Simulation summary

Ba2ZrVO6 (I4/mmm) was studied in r2SCAN+U, where its mean onsite force constant of the barium atoms equals 119 N/m, its mean onsite force constant of the zirconium atoms equals 327 N/m, its mean onsite force constant of the vanadium atoms equals 306 N/m and its mean onsite force constant of the oxygen atoms equals 158 N/m.